DFT results

formula  space group  system  functional  remark  result
zinc titanium nitride  I-42d, no. 122  carbon-for-nitrogen substitution, 1 in every 16 substituted  vdW-DF2  -  net spin magnetization integrated over the cell 1 Bohr magnetons; max. atomic spin moment ms 0.507 Bohr magnetons
MnGa2O4  I-4  neutral Ga vacancy (site 1 of 2), 35-atom cell  mBEEF  -  net spin magnetization integrated over the cell 22 Bohr magnetons; max. atomic spin moment ms 4.516 Bohr magnetons
Hf2 S8 Ti1 Zr1  P3m1, no. 156  neutral sulfur vacancy defect (site 1 of 8), supercell of 36 atoms  DFT (LDA)  doubtful  net spin magnetization integrated over the cell 0.001 Bohr magnetons
HfZr2SSe5  P3m1  As substituting for Se (site 3 of 5), 1 in 20  rev-vdW-DF2  doubtful  net spin magnetization integrated over the cell 0.324 Bohr magnetons; max. atomic spin moment ms 0.040 Bohr magnetons
EuH2C2O6  Amm2, no. 38  boron-for-carbon substitution (site 1 of 3), 1 in every 8 substituted  DFT-r2SCAN  -  net spin magnetization integrated over the cell 25 Bohr magnetons; max. atomic spin moment ms 6.054 Bohr magnetons
Ag1 Cl6 Mo1  R-3, no. 148  tantalum-for-molybdenum substitution, 1 in every 4 substituted  DFT-HSE06  -  net spin magnetization integrated over the cell 3 Bohr magnetons; max. atomic spin moment ms 0.879 Bohr magnetons
chalcopyrite copper indium telluride  -  manganese-for-copper substitution, 1 in every 10 substituted  r2SCAN+rVV10  doubtful: the moment doesn't fit the electron count, so bands are partly filled on this k-mesh  net spin magnetization integrated over the cell 4.813 Bohr magnetons; max. atomic spin moment ms 4.437 Bohr magnetons
Rb2VF2Cl4  C2/m  O substituting for Cl (site 1 of 2), 1 in 16  DFT-PBEsol  -  net spin magnetization integrated over the cell 3 Bohr magnetons; max. atomic spin moment ms 0.761 Bohr magnetons
Mo3 S5 Te3 Zr1  P3m1, no. 156  neutral tellurium antisite on the sulfur site (site 2 of 5), supercell of 36 atoms  rVV10  doubtful  net spin magnetization integrated over the cell 1.886 Bohr magnetons
Al5 As4 Ga1 P2  P3m1, no. 156  neutral aluminum vacancy defect (site 2 of 5), supercell of 48 atoms  PBEsol+SOC  doubtful: the moment doesn't fit the electron count, so bands are partly filled on this k-mesh  net spin magnetization integrated over the cell 1.214 Bohr magnetons; max. atomic spin moment ms 0.223 Bohr magnetons; magnitude of the largest atomic orbital magnetic moment 0.001 Bohr magnetons
orthorhombic lanthanum yttrium oxide  -  barium-for-yttrium substitution, doped with 12.5% barium  DFT-r2SCAN  -  net spin magnetization integrated over the cell 1 Bohr magnetons; max. atomic spin moment ms 0.594 Bohr magnetons
MoVS3Te  P3m1  Sb substituting for Mo (3-fold site), 1 in 6  DFT-HSE06  -  net spin magnetization integrated over the cell 5.636 Bohr magnetons; max. atomic spin moment ms 1.373 Bohr magnetons
ZnTe  R-3m  neutral Zn vacancy, 28-atom cell  rVV10  doubtful  net spin magnetization integrated over the cell 0.139 Bohr magnetons; max. atomic spin moment ms 0.012 Bohr magnetons
alpha-SrSiO3  C2/c  Sb substituting for Si (site 2 of 2), 1 in 6  DFT (LDA)  -  net spin magnetization integrated over the cell 1 Bohr magnetons; max. atomic spin moment ms 0.240 Bohr magnetons
rubidium hexafluorohafnate  P-3m1, no. 164  calcium-for-rubidium substitution, 1 in every 6 substituted  WC  -  net spin magnetization integrated over the cell 0.925 Bohr magnetons; max. atomic spin moment ms 0.159 Bohr magnetons
Al2 In2 N5 Sc1  Imm2, no. 44  cadmium-for-aluminum substitution, 1 in every 10 substituted  r2SCAN+rVV10  -  net spin magnetization integrated over the cell 1 Bohr magnetons; max. atomic spin moment ms 0.455 Bohr magnetons
Ba2 Bi1 O6 Ta1  R-3, no. 148  molybdenum-for-bismuth substitution, 1 in every 4 substituted  TASK  -  net spin magnetization integrated over the cell 3.008 Bohr magnetons; max. atomic spin moment ms 2.554 Bohr magnetons
cubic barium zirconate  -  phosphorus-for-oxygen substitution, 1 in every 24 substituted  DFT-PBEsol  -  net spin magnetization integrated over the cell 1 Bohr magnetons; max. atomic spin moment ms 0.427 Bohr magnetons
Co1 Cu1 S4 Sn1  Imma, no. 74  antimony-for-cobalt substitution, 1 in every 4 substituted  DFT-r2SCAN  doubtful: the moment doesn't fit the electron count, so bands are partly filled on this k-mesh  net spin magnetization integrated over the cell 1 Bohr magnetons; max. atomic spin moment ms 0.751 Bohr magnetons
Co2 Nb1  Fd-3m, no. 227  sodium-for-niobium substitution, 1 in every 8 substituted  DFT-PBEsol  doubtful  net spin magnetization integrated over the cell 2.945 Bohr magnetons
Ba1 F1 Ga1 O4 Sr2  I4/mcm, no. 140  phosphorus-for-oxygen substitution, 1 in every 16 substituted  DFT-PBEsol  -  net spin magnetization integrated over the cell 1 Bohr magnetons; max. atomic spin moment ms 0.328 Bohr magnetons
3R-YCuO2  -  antimony-for-copper substitution, 1 in every 7 substituted  DFT-r2SCAN  -  net spin magnetization integrated over the cell 2 Bohr magnetons
Mn6FeGaN2  Fm-3m  neutral Ga-on-Mn antisite, 40-atom cell  HSE12  -  net spin magnetization integrated over the cell 95.55 Bohr magnetons; max. atomic spin moment ms 3.606 Bohr magnetons
Ba3 Cs2 Cu2 S10 Sb2  P-1, no. 2  tin-for-antimony substitution, 1 in every 4 substituted  DFT-r2SCAN  -  net spin magnetization integrated over the cell 1 Bohr magnetons; max. atomic spin moment ms 0.149 Bohr magnetons